Simulation summary

Within N12, a (010)-oriented surface of orthorhombic lanthanum nickel silicide La₃Ni₂Si₃ in Cmcm (10.9-Å-thick slab) is found to have a work function of 2.70 eV.
A (110)-oriented surface of tetragonal ordered In₀.₅Ga₀.₅As₀.₅Sb₀.₅ in P4mm (13.4-Å-thick slab) was studied in DFT (LDA), where its work function equals 4.48 eV.